First-principles data

At the r2SCAN level, the In_Ga–Fᵢ complex in wurtzite GaN (P6₃mc, no. 186) (charge -1, Cs symmetry, local vibrational mode: the highest of 7 found about its light atoms, mostly of atoms other than the defect's F) (remark: further local modes may be missing) shows a harmonic frequency ω of 831 1/cm and a mode wavenumber in the harmonic approximation (one N 2.32 Å from the defect's F labelled as ¹⁵N rather than ¹⁴N) of 807 1/cm.
At the r²SCAN+rVV10 level, the band of the antisymmetric C-H stretch of CH3 bonded to N (the higher in wavenumber of 2 such; 6 modes per cell) at the reacting site after the step Zr-O-H* + Hf(NMe2)4 → Zr-O-Hf(NMe2)3* + HNMe2 (earlier: ZrCl4 binds at O-H and loses Cl as HCl, then H2O replaces the grafted group's Cl with OH, releasing HCl (three times)) on low-cristobalite SiO₂(101) (single-silanol coverage: 4.9 nm⁻²) (cell area 1.6 nm²) (remark: such values missed their lab check in r2SCAN+rVV10; the product may have lower forms) shows an intensity-weighted band centre (harmonic) of 3060 1/cm, an anharmonic wavenumber ν̃_anh (Morse approximation) of 2926 1/cm and an ω_harm (D in place of H) of 2264 1/cm.
At the r2SCAN level, F on S's site next to N on S's site in 2H-MoS2 (P63/mmc) (2H polytype, at the measured lattice, charge 0, C3v symmetry, local vibrational mode: the highest of 3) shows a harmonic frequency ω of 614 1/cm and a localised-mode wavenumber in the harmonic approximation for ¹⁵N rather than ¹⁴N on the defect's N site of 598 1/cm.
According to rev-vdW-DF2, the band of the bend of OH bonded to Ga and In (the 2nd highest in wavenumber of 3 such; one mode per cell) at the reacting site after the step O-H* + AlMe3 → O-AlMe2* + CH4 on amorphous InGaZnO4 with 6.9 OH per nm² (1.2 nm² cell) (remark: such values missed their lab check in r2SCAN+rVV10; one small patch, and a learned potential made the glass; the product may have lower forms) has a harmonic frequency ω of 802 1/cm.
At the rev-vdW-DF2 level, the band of the antisymmetric deformation of CH3 bonded to Si (2 modes per cell) at the reacting site after the step SiH3CH3(g) → SiH3* + CH3* (at the two atoms of one dimer (bare Si and bare Ge)) on Si (001) (2×1 phase, H-capped elsewhere) (cell area 2.4 nm²) (remark: the product may have lower forms) shows an intensity-weighted band centre (harmonic) of 1396 1/cm.
At the r²SCAN+rVV10 level, the band of the scissor of NH2 bonded to two Hf (one mode per cell) at the reacting site after the step N-H* + MoO2Cl2 → N-MoO2Cl* + HCl on monoclinic HfO₂(001) after amination, bearing bridging NH₂ at 3.8 nm⁻² and bridging OH at 3.8 nm⁻² (cell area 1.1 nm²) (remark: such values missed their lab check in r2SCAN+rVV10; the product may have lower forms) shows a harmonic frequency ω of 1563 1/cm and an ω_harm (D in place of H) of 1149 1/cm.
At the RPBE at r²SCAN's lattice level, the As_Ga–C_As complex in zincblende GaAs (F4̄3m, no. 216) (charge +1, C3v symmetry, local vibrational mode: the highest of 2, 2-fold degenerate) shows a harmonic frequency calculated in the 64-atom host supercell with one k-point of 526 1/cm.
According to r2SCAN, the Mg_In–P_In complex in zincblende InP (charge 0, C1 symmetry, local vibrational mode: the 6th highest of 12 found about its light atoms, mostly of atoms other than the defect's P and Mg, in a phonon gap) (remark: its lab check passed, but had no case like this; further local modes may be missing) has a harmonic frequency ω of 266 1/cm and a harmonic frequency with ²⁶Mg replacing ²⁴Mg at the defect's Mg site of 265 1/cm.
At the r²SCAN+rVV10 level, the band of the rock of NH2 bonded to Si (one mode per cell) at the reacting site after the step N-HfCl3* + N2H4 → N-HfCl2(NHNH2)* + HCl (earlier: HfCl4 binds at N-H and loses Cl as HCl) on NH₂/NH-terminated β-Si₃N₄(0001) (6.0 NH₂ nm⁻², 6.0 NH nm⁻²) (cell area 1.5 nm²) (remark: such values missed their lab check in r2SCAN+rVV10; the product may have lower forms; less sure, as it couples to atoms that were held) shows a harmonic frequency ω of 850 1/cm and an ω_harm (D in place of H) of 699 1/cm.
At the HSE06 at r²SCAN's lattice level, N on O's site next to Zr on La's site in hexagonal La2O3 (P-3m1) (charge -2, at a 6-fold site of O, Cs symmetry, local vibrational mode: the only one, mainly a stretch of Zr-N) (remark: its lab check passed, but had no case like this) shows a harmonic frequency ω of 610 1/cm.
According to PBEsol at r²SCAN's lattice, the Be_Al–C_N complex in 2H-AlN (charge +4, C1 symmetry, local vibrational mode: the 2nd highest of 3, shared by the defect's Be and C) has a harmonic frequency calculated in the 72-atom host supercell with one k-point of 1074 1/cm.
According to RPBE at r²SCAN's lattice, the Al_Si–Va_C complex in 4H-SiC (4H polytype, charge -2, Cs symmetry, local vibrational mode: the 3rd highest of 3, mostly of atoms other than the defect's Al, in a phonon gap) (remark: its lab check passed, but had no case like this) has a harmonic frequency ω of 660 1/cm.
At the HSE06 at r²SCAN's lattice level, the B_Si–Va_O complex in Hf1 O4 Si1 (I4₁/amd, no. 141) (charge 0, Cs symmetry, local vibrational mode: the highest of 2) (remark: its lab check passed, but had no case like this) shows a harmonic frequency ω of 1244 1/cm.
According to PBEsol at r²SCAN's lattice, the Hᵢ–Oᵢ complex in bixbyite Y₂O₃ (charge +1, C1 symmetry, local vibrational mode: the 2nd highest of 4, a bend or wag of H across its bond to O) (remark: the structure may be metastable in r2SCAN) has a harmonic frequency ω of 982 1/cm.
According to HSE06 at r²SCAN's lattice, the Al_Sc–N_O complex in cubic Sc₂O₃ (charge +4, C1 symmetry, local vibrational mode: the 3rd highest of 6 found about its light atoms) (remark: its lab check passed, but had no case like this) has a harmonic frequency ω of 837 1/cm.
According to r²SCAN+rVV10, the band of the skeletal bend at C bonded to O and W (mixed with the skeletal bend at W bonded to four C and four Ru; the lower in wavenumber of 2 such; 2 modes per cell) at the reacting site after the step W(CO)5* → W(CO)4* + CO* (earlier: W(CO)6 dissociates at its bond to CO) on pristine Ru(0001) (cell area 1.0 nm²) (remark: such values missed their lab check in r2SCAN+rVV10; the product may have lower forms) has an intensity-weighted band centre (harmonic) of 380 1/cm.
At the rev-vdW-DF2 level, the band of the bend of OH bonded to Si (mixed with the rock of NH2 bonded to Si; antisymmetric Si-N stretch of NH bonded to two Si; the 3rd highest in wavenumber of 3 such; one mode per cell) on amorphous Si₂N₂O with surface NH₂ (1.7 nm⁻²), OH (3.4 nm⁻²) and NH (3.4 nm⁻²) (cell area 1.2 nm²) (remark: such values missed their lab check in r2SCAN+rVV10; one small patch, and a learned potential made the glass) shows a harmonic frequency ω of 831 1/cm.
According to HSE06 at r²SCAN's lattice, the C_O–N_O complex in sapphire (Al₂O₃) (charge +2, C1 symmetry, local vibrational mode: the 2nd highest of 2) (remark: its lab check passed, but had no case like this; may lie within the host's longitudinal optical band) has a harmonic frequency ω of 925 1/cm.
At the rev-vdW-DF2 level, the band of the twist of NH2 bonded to two Mo (mixed with the rock of NH2 bonded to two Mo; wag of NH2 bonded to two Mo; the lower in wavenumber of 2 such; one mode per cell) at the reacting site after the step N2H4 → NH2* + NH2* (N2H4 dissociates at its N-N bond) on bare Mo(110) (1.1 nm² cell) (remark: such values missed their lab check in r2SCAN+rVV10; the product may have lower forms) shows a harmonic frequency ω of 615 1/cm.